orthorhombic Tb2MgNi6Al8Si in No. 65; PBEsol; modulus of rigidity (G): 79 GPa; Young's modulus E: 195 GPa
hexagonal WIrB4 in No. 187; LDA; TDDFT reflectance at 58.4 nm: 38.4 %; TDDFT reflectance at 30.4 nm: 0.96 %; TDDFT absorption depth at 58.4 nm: 6.0 nm; TDDFT absorption depth at 30.4 nm: 20.6 nm
monoclinic aluminium orthovanadate in No. 12, wavelength: 266, thickness: 1000, diameter: 30, bias: 2, gap: HSE06, bands: semilocal; HSE06, without spin-orbit coupling; calculated photodiode Eg: 3.86 eV
cubic Pd6Ag2P in No. 225; isotropic Eliashberg theory in r2SCAN; superconducting critical temperature Tc from the isotropic Eliashberg equations: 0.0 K
rhombohedral potassium metaborate in No. 167; HSE06, on the structure from r2SCAN; ε∞ (HSE06): 2.27
trigonal ZrNbC2 in No. 164; r²SCAN; average volume per atom: 12.1 Å³ per atom
trigonal TlAu3S2 in No. 164; PBEsol; bulk modulus: 23 GPa
KBa2SrPOTe in Imm2; r2SCAN+rVV10; average volume per atom: 32.2 Å³ per atom
rhombohedral CaHf5TiTaCo7Sb8 in No. 160; r²SCAN; average volume per atom: 19.1 Å³ per atom
tetragonal ZnNiPdO4 in No. 91; r2SCAN+U; average volume per atom: 10.8 Å³ per atom
Li2IrSb in F-43m; r2SCAN+rVV10; average volume per atom: 14.9 Å³ per atom
rhombohedral Y2Cu3Zn8Ga6 in No. 166; phonons alone in r2SCAN, at 300 K; r2SCAN electron mean free path at 300 K: 12.0 nm
monoclinic SbAs2Se6 in No. 15; r2SCAN+rVV10; spectral width of the hyperbolic region: 0.00 eV; C*ab: 4; color coordinate L*: 75; color coordinate a*: -2; b* component in CIE L*a*b* color space: -3; minimum plasma energy over polarizations: 1.40 eV
tetragonal TiW7(1 1 2) surface in No. 123; r²SCAN; E_surf: 3.40 J m⁻²
monoclinic LiCuO2 in No. 12; r2SCAN+U; E_form: -1.24 eV/atom
CsCuTeSe3 in P213, temperature: 300; Boltzmann equation in PET-MAD, on a structure that the potential relaxed and DFT didn't; MLIP-BTE ⟨κ_lat⟩ at 300 K: 0.18 W/(m K); κph at 300 K along the most thermally conductive direction, from the BTE using a machine learning potential (MLP): 0.18 W/(m K); LTC in the most thermally resistive direction at 300 K from the phonon Boltzmann equation with MLIP force constants: 0.18 W/(m K); ratio of maximum to minimum directional lattice thermal conductivity at 300 K from the Boltzmann transport equation with a machine learning interatomic potential: 1.00; directionally averaged lattice thermal conductivity κL of the isotopically pure crystal at 300 K from the phonon BTE with an ML potential: 0.18 W/(m K); phonon ⟨Γ/ω⟩ at 300 K (MLIP, BTE): 7.71 %